PBEsol run on MgZn3S2Se2 (#156), neutral sulfur vacancy defect (Vac(S)) (next to 3 Mg and 1 Zn), 32-atom cell, from the pure elements finished: E_form = 3.83 eV